## α-cristobalite SiO$_{2}$(101) at a hydroxyl coverage of 4.9 nm⁻² (one OH per silanol Si), reaction Ga-O-H* + Zr(NMe2)4 → Ga-O-Zr(NMe2)3* + HNMe2 (next cycle's ligand exchange; following O-H* + GaMe3 → O-GaMe2* + CH4 and then O-GaMe2* + H2O → O-GaMe(OH)* + CH4 and then O-GaMe(OH)* + H2O → O-Ga(OH)2* + CH4; the grafted Ga is bonded to one O and one OH of the surface), 1.63 nm² supercell
HSE06-D3(BJ)//r2SCAN+rVV10 with a ωB97M-V cluster correction results
remark: not checked against measurements; includes a rearrangement of the surface; the starting surface has a lower form
adsorption energy before reaction (negative if bound): -2.56 eV